r2SCAN run on Gd5Ru2 (No. 15) finished: J_s = 2.33 T, spin polarization at the Fermi level = 31 %
r2SCAN run on Rb2KNpO4 (No. 12) finished: J_s = 0.16 T
r2SCAN+rVV10 run on Ag3CuBr6 (No. 14) finished: J_s = 0.044 T, spin polarization at the Fermi level = 11 %
r2SCAN run on Ca2LaY (P4mm) finished: J_s = 0.054 T, spin polarization at the Fermi level = -42 %